DFT results

LDA run on rhombohedral GaS [R-3m], two-dimensional (2D) nanosheet, layer count 3 finished: E_vac − E_CBM = 4.11 eV
PBE run on Ni2GeSi [P21/m], (010) surface, 5.1 Å film finished: nearest-neighbor distance averaged over all atoms = 2.282 Å, film thickness t from the outermost nuclear positions = 3.434 Å, minimum distance between any two atoms = 2.253 Å
PBE run on ZrAl3 [C2/m], neutral Al vacancy (site 2 of 3), 32-atom cell, Al-rich finished: energy of formation = 2.31 eV
PET-OMat-S (machine-learned potential) run on rhombohedral Zr3Si3N8 [R-3m] finished: second-order elastic constant C44 = 49.79 GPa, highest Γ-point phonon frequency of the simulation cell = 856.0 1/cm, ν_VRH = 0.371, aggregate compressional wave velocity V_P = 7.592 km/s, aggregate shear-wave velocity V_S = 3.440 km/s, Debye temperature derived from elastic moduli = 517.4 K
revPBE run on beta-Si3N4 [P63/m], neutral N interstitial, 28-atom cell, Si-rich (remark: doubtful: it includes the strain energy of another functional's geometry) finished: energy of formation = 7.06 eV
PW91 run on monoclinic ordered In0.75Ga0.25N [Pm], Pb at the In position (site 3 of 3), 16.7% Pb substitution (remark: doubtful) finished: cell spin magnetic moment = 0.087 μB, maximum local spin moment = 0.016 μB
LDA run on Cd2Br3Cl, sheet finished: E_vac − E_CBM = 4.00 eV
r2SCAN run on WGeSi [Cm], (010) surface, 4.6 Å film (remark: doubtful: it includes the strain energy of another functional's geometry) finished: surface energy per unit area = 1.98 J m-2